Simulation summary

a-In–Ga–Zn–O with cation ratio In:Ga:Zn = 1:3:6, O atom (bonded to 1 Ga and 3 Zn; 2.83 Å from the defect) at an O vacancy (charge 0; the missing O was bonded to 2 Ga and 2 Zn; nearest metals Ga at 1.4 Å, Ga at 1.6 Å, Zn at 2.1 Å, Zn at 2.5 Å and Zn at 3.3 Å) by r²SCAN (remark: not checked against measurements; a learned potential made the glass; with the core hole its sign may differ) -> initial-state ΔBE(O 1s) vs. the O mean in the defect-free film -0.07 eV, initial-state O 1s core-level binding energy shift relative to the same atom in the defect-free structure -0.06 eV
a-In–Ga–Zn–O with cation ratio In:Ga:Zn = 1:3:2, O atom (bonded to 2 In and 1 Ga; 2.57 Å from the defect) at an O vacancy (charge +2; the missing O was bonded to 1 In and 2 Ga; nearest metals Ga at 2.3 Å, In at 2.3 Å, Ga at 2.8 Å, Ga at 3.2 Å and Ga at 3.2 Å) by r²SCAN (remark: not checked against measurements; a learned potential made the glass; without the cell's charged background, about 0.2 eV higher per unit of positive charge; with the core hole its sign may differ) -> initial-state ΔBE(O 1s) vs. the O mean in the defect-free film 0.15 eV, initial-state O 1s core-level binding energy shift relative to the same atom in the defect-free structure 0.09 eV
amorphous In-Ga-Zn oxide (In:Ga:Zn = 1:4:1), O atom (bonded to 1 In, 1 Ga and 1 Zn; 3.64 Å from the defect) at interstitial H (charge +1; as a hydroxyl; nearest metals Ga at 2.4 Å, Ga at 2.6 Å, In at 2.6 Å, Ga at 2.8 Å and Ga at 2.9 Å) by r²SCAN (remark: not checked against measurements; a learned potential made the glass; includes a lasting rearrangement of the glass; without the cell's charged background, about 0.2 eV higher per unit of positive charge; with the core hole its sign may differ) -> initial-state ΔBE(O 1s) vs. the O mean in the defect-free film -0.40 eV, initial-state O 1s core-level binding energy shift relative to the same atom in the defect-free structure 0.06 eV
low-density amorphous InGaZnO4 (5.24 g/cm³), O atom (bonded to 2 In and 1 Zn; 3.59 Å from the defect) at an O vacancy holding one H (charge +1; as H on metal; the missing O was bonded to 1 In and 2 Zn; nearest metals In at 1.9 Å, Zn at 2.2 Å, Zn at 2.3 Å, Zn at 3.3 Å and In at 4.1 Å) by r²SCAN (remark: not checked against measurements; a learned potential made the glass; includes a lasting rearrangement of the glass; without the cell's charged background, about 0.2 eV higher per unit of positive charge; with the core hole its sign may differ) -> initial-state ΔBE(O 1s) vs. the O mean in the defect-free film -0.98 eV, initial-state O 1s core-level binding energy shift relative to the same atom in the defect-free structure -0.14 eV